Computed values

Crystal	Space group	Theory	Remark	Heat of formation [eV/atom]
Cu2In5	C2/m, monoclinic	LDA	doubtful: it includes the strain energy of another functional's geometry	0.12